DFT results

## In4Pd (#123)
r²SCAN results
permittivity at 633 nm (ε1): -22
permittivity at 633 nm (ε2): 18

## ordered Sr0.5Ca0.5RuSi2 (#6)
r²SCAN results
permittivity at 633 nm (ε1): 4.9
permittivity at 633 nm (ε2): 12

## Y2Pd2Bi (P4/mbm)
r²SCAN results
permittivity at 633 nm (ε1): 0.76
permittivity at 633 nm (ε2): 19

## CuGa3 (#123)
r²SCAN results
permittivity at 633 nm (ε1): -47
permittivity at 633 nm (ε2): 28

## GeSc4Se2Te (#10)
r²SCAN results
permittivity at 633 nm (ε1): 4.7
permittivity at 633 nm (ε2): 11

## Co3Hf2Sc (#123)
r²SCAN results
permittivity at 633 nm (ε1): 9.6
permittivity at 633 nm (ε2): 13

## ordered MgIn1.75Ga0.25 (#2)
r²SCAN results
permittivity at 633 nm (ε1): -42
permittivity at 633 nm (ε2): 20

## IrMg2Pd (#123)
r²SCAN results
permittivity at 633 nm (ε1): -5.7
permittivity at 633 nm (ε2): 22

## SrTaO3 (Pnma)
r²SCAN results
permittivity at 633 nm (ε1): -1.8
permittivity at 633 nm (ε2): 0.41

## Yb2Pt2Pb (P4/mbm)
r²SCAN results
permittivity at 633 nm (ε1): -4.1
permittivity at 633 nm (ε2): 18

## BiLa3O (#221)
r²SCAN+rVV10 results
permittivity at 633 nm (ε1): -1.8
permittivity at 633 nm (ε2): 7.0

## CaGa6Ni4 (#187)
r²SCAN results
permittivity at 633 nm (ε1): -10
permittivity at 633 nm (ε2): 19

## O2S2SrYbZn2 (#156)
r²SCAN results
permittivity at 633 nm (ε1): 4.8
permittivity at 633 nm (ε2): 2.1

## GaTi3 (#139)
r²SCAN results
permittivity at 633 nm (ε1): 4.4
permittivity at 633 nm (ε2): 26

## MgRuSb (Pnma)
r²SCAN results
permittivity at 633 nm (ε1): 5.5
permittivity at 633 nm (ε2): 15

## PtRh2Sc4Zn (#166)
r²SCAN results
permittivity at 633 nm (ε1): -4.7
permittivity at 633 nm (ε2): 8.7

## Ca2In6Pt (#164)
r²SCAN results
permittivity at 633 nm (ε1): -13
permittivity at 633 nm (ε2): 15

## In3LaTe4 (#166)
r²SCAN+rVV10 results
permittivity at 633 nm (ε1): 14
permittivity at 633 nm (ε2): 7.6

## B2CaO6Sc (#148)
r²SCAN results
permittivity at 633 nm (ε1): 1.7
permittivity at 633 nm (ε2): 1.3

## Ag2BiO3 (#52)
r²SCAN results
permittivity at 633 nm (ε1): 4.5
permittivity at 633 nm (ε2): 3.5

## S2SrY (#166)
r²SCAN results
permittivity at 633 nm (ε1): -1.2
permittivity at 633 nm (ε2): 1.2

## BaPtAl4Ge2 (R-3m)
r²SCAN results
permittivity at 633 nm (ε1): 8.3
permittivity at 633 nm (ε2): 18

## Ga2Se2Zr5 (#64)
r²SCAN results
permittivity at 633 nm (ε1): 2.9
permittivity at 633 nm (ε2): 16

## Ga2Ge2Mg (#164)
r²SCAN results
permittivity at 633 nm (ε1): 24
permittivity at 633 nm (ε2): 25